compound  theory  remark  0 K thermochemical limit for the reaction [eV]
the gas-phase dissociative ionization e⁻ + AsF3 → AsF2⁺ + F + 2 e⁻  ωB97M-V//ωB97X-D3(BJ)  not checked against measurements  13.98